Simulation summary

According to rev-vdW-DF2, the reaction Ru(C6H6)(chd)* → Ru(C6H6)* + chd* on Ru(10-15) precovered with 11.8 H per nm² (1.69 nm² cell, chd: 1,3-cyclohexadiene) (remark: DFT didn't follow the whole path) has a dTS(Ru-C), breaking bond of 2.75 Å, an imaginary frequency of the transition state (magnitude, rigid slab) of 44 1/cm, a net adsorbate charge at the transition state from Bader analysis of -0.41 e and a ZPE correction to the forward barrier of -0.03 eV.